First-principles data

## orthorhombic LaRu₂IrB₂ [Cmmm]
r2SCAN, with independent particles results
film's extinction coefficient k at 365 nm: 2.83
film's refractive index n at 365 nm: 3.23

## tetragonal BaRhGeH [P4/nmm]
r²SCAN results
spin polarisation of the current, negative for the minority spin: 0.00 %
lowest plasma frequency of any direction: 1.30 eV
highest plasma frequency of any direction: 2.13 eV
resistivity times mean free path: 54.4 10⁻¹⁶ Ω m²
resistivity times mean free path, along the best axis: 46.2 10⁻¹⁶ Ω m²
resistivity times mean free path, along the worst axis: 84.9 10⁻¹⁶ Ω m²

## B2P2O7F2 [P1]
HSE results
calculated least direct gap: 9.07 eV

## cubic RhSbSe [P2₁3]
r2SCAN with the gap of HSE06, with independent particles results
film's extinction coefficient k at 365 nm: 2.77
film's refractive index n at 365 nm: 3.60

## orthorhombic Na₂CuVO₄(230) surface [Pmn2₁]
r²SCAN results
surface energy: 0.4 J/m2

## monoclinic ordered SiTe₀.₅S₁.₅ [P2₁/c]
r2SCAN+rVV10 results
net moment: 0.0 μB/atom

## orthorhombic GdYAl₂O₆ [Pmn2₁]
HSE results
calculated least direct gap: 6.99 eV
calculated band gap with spin-orbit coupling: 6.78 eV

## tetragonal MgZrN₂(100) surface [I4₁/amd]
r²SCAN results
surface energy: 1.3 J/m2

## Li2PtGe2 [I41/amd], spin-orbit: if heavy
Eliashberg theory (on r2SCAN's linear response, with PBEsol's spin-orbit correction) results
coherence length without defects in r2SCAN, with any correction for spin-orbit coupling: 524 nm
spread of the superconducting gap over the Fermi surface in r2SCAN, with any correction for spin-orbit coupling: 27 %
product of λ and the phonons' mean square energy in r2SCAN, with any correction for spin-orbit coupling: 204 meV²

## rhombohedral ordered PbTe₀.₇₅S₀.₂₅ [R3̄m], temperature: 600, bands: hse06, carriers: holes, doping: 19
strained cells' levels (r2SCAN, without spin-orbit coupling) results
holes' deformation potential: 3.6 eV

## monoclinic TlB₄N₄ [P2/m]
r2SCAN+rVV10 results
density: 4.52 g/cm³
energy above competing phases: 69 meV/atom
cohesive energy: 6.38 eV/atom
states at Fermi level: 0.11 per eV per atom

## orthorhombic NiPt₃O₆ [Cmmm]
r2SCAN+U results
density: 11.01 g/cm³
energy above competing phases: -21 meV/atom